Formula & Symmetry & Case & Method & Remark & Result \\
\hline
pristine Ta(110) surface & - & reaction ZnEt* → Zn* + Et* (further dissociation; following ZnEt2 → ZnEt* + Et*; the grafted Zn is bonded to three Ta of the surface), 1.23 nm² slab cell & rev-vdW-DF2//r2SCAN+rVV10 & not checked against measurements & energy change of the reaction -0.23 eV; best-site reaction energy to the product, among the sites sampled -0.62 eV \\
cubic Y2O3 & Ia-3 & N on O's site, net spin 2 μB at charge +3 and 1 μB at charge +2 & DD-r2SCAN & it has rearranged away from the named sites; one charge is never the lowest (negative U); such values missed their lab check & emission FWHM at 0 K for electron capture in charge state +3 0.59 eV \\
amorphous InGaO_x (In/Ga = 3/1) & - & O atom (bonded to 4 In at 2.17 to 2.31 Å), quenched sample no. 6, free of defects & r2SCAN & such values missed their lab check; a learned potential made the glass & ¹⁷O quadrupole coupling constant (C_Q) -1.75 MHz; quadrupolar asymmetry parameter ηQ 0.73 \\
ZnO with dual cation substitution by Li (25%) and In (25%) in the layered-hexagonal (h-BN-type) phase, layers held planar & - & zero pressure, one Zn24Li12In12O48 SQS & HSE06 on r2SCAN+rVV10 geometries & this method missed its lab check & theoretical energy gap (counting any defect levels) 1.78 eV \\
Si3N4/Al0.25Ga0.75N structure with polar interfaces & - & Si atom (bonded to 3 N at 1.73 to 2.10 Å and 1 Ga at 2.53 Å; 2.5 Å from the defect's centre; 1.7 Å into the amorphous Si3N4 from the interface at the metal face (0001) of Al0.25Ga0.75N) at a Ga dangling bond (backed by three N) (charge -1; 0.5 Å into the Al0.25Ga0.75N from the interface at the metal face (0001) of Al0.25Ga0.75N) in a stack & HSE06 ΔSCF & atoms' shifts narrowly missed their lab check; one small model of the interface; the defect has rebonded away from its first site; the frozen core made Si's shifts 12% too large in test molecules & Si 2p CLS vs. mean BE inside defect-free a-Si3N4 -0.88 eV \\
Ni(CH3CH(CH3)NCHCHNC(CH3)CH3)(iPr-dad) adsorbed on Ni/Si-terminated NiSi(010) (axes b < a < c) & - & iPr-dad: 1,4-diisopropyl-1,4-diazabutadiene & rev-vdW-DF2 & some starts fell apart, so it may be short-lived & net Bader charge of the adsorbate -2.71 e; change in work function due to adsorption of one adsorbate per 1.73 nm² -1.37 eV; harmonic ν_max of the adsorbate 3130 1/cm \\
reaction Ru(cymene)(chd)* + O* → Ru(chd)* + cyclo[C(CH(CH3)2)CH(O)CHC(CH3)CHCH]* on Ru(0001) precovered with 5.0 O per nm² & - & 1.59 nm² cell, chd: 1,3-cyclohexadiene, cymene: p-cymene & r2SCAN+rVV10//rev-vdW-DF2 & the same calculation in rev-vdW-DF2 missed its lab check on clean surfaces' barriers; only an estimate, as no saddle converged; the clean surface's cell may differ in width; the clean surface's value is doubtful & ΔEa,app (covered − clean), with gas-phase reference states 1.11 eV \\
CH2CHCH adsorbed on Al/Rh-terminated RhAl(110) precovered with 11.9 Al per nm² & - & 1.01 nm² cell & optB88-vdW//rev-vdW-DF2 & the same calculation in rev-vdW-DF2 missed its lab check on clean surfaces & formation energy (reference species: CH4(g), H2(g)) 2.69 eV; shift in adsorption energy vs. the clean surface (positive if weaker) -0.57 eV \\
amorphous oxide with a metal composition of In:Ga:Zn = 2:1:1 & - & O atom (neighbours Zn at 1.93 Å (which has 3 O), In at 2.07 Å (4 O), In at 2.14 Å (6 O); 2.59 Å from the defect) at an O vacancy with one H 2.0 Å away (charge 0; as H on metal; the missing O was bonded to 1 In, 1 Ga and 1 Zn; the metals nearest to the vacant site are Ga at 1.7 Å, In at 2.3 Å, Zn at 2.6 Å, Zn at 2.9 Å and Ga at 3.4 Å) & LAK on r2SCAN geometries & not checked against measurements; a learned potential made the glass; this form is never the stable one in HSE06 & A_iso(¹⁷O) -23.3 MHz; ¹⁷O hyperfine principal value (smallest in magnitude) -12.1 MHz; ¹⁷O hyperfine principal value (intermediate in magnitude) -12.7 MHz; principal value of A(¹⁷O) with the largest magnitude -45.1 MHz \\
amorphous InGaO_x (In/Ga = 2/1) & - & O atom (bonded to 4 In; 3.37 Å from the defect) at an O vacancy holding one H (charge +1; as H on metal; the missing O was bonded to 3 In and 1 Ga; nearest metals In at 2.2 Å, In at 2.2 Å, In at 2.2 Å, Ga at 2.3 Å and Ga at 4.0 Å) & r2SCAN & not checked against measurements; a learned potential made the glass; without the cell's charged background, about 0.2 eV higher per unit of positive charge; with the core hole its sign may differ & initial-state O 1s core-level shift (CLS) from the mean O binding energy in the defect-free film -0.01 eV; initial-state ΔBE(O 1s) vs. the same atom without the defect 0.10 eV \\
an extra Rh atom in amorphous SiOₓ with x = 1.5 & - & charge +1, mean over cells & r2SCAN & the glass is a bond-switching model & total spin moment at the initial state (IS) of the hop 0.0 μ_B; nearest-neighbour distance of Rh in the initial state of migration 2.17 angstrom; initial-state strain energy of the glass matrix for migration 5.10 eV \\
complex of fluorine with a Si dangling bond (back-bonded to 2 Si + 1 O) in the near-interface region of HfSiO4 on Si(001) & - & d = 0.7 Å into Si, interface 1: upper Si(001)/HfSiO4 & HSE06 & one site in one model; the site was built around H, so may be tight; a lower structure may be missing; not checked against measurements & energy required to remove the F atom to a free neutral atom at fixed defect charge 0 6.03 eV; F binding energy with respect to the isolated atom, Fermi energy at the valence-band edge of Si (positive if binding is favourable) 5.66 eV; dissociation energy to release a free F atom with the Fermi level at midgap of Si (positive if bound) 6.03 eV; energy required to remove F as a free atom with EF at the bottom of the Si conduction band 5.96 eV \\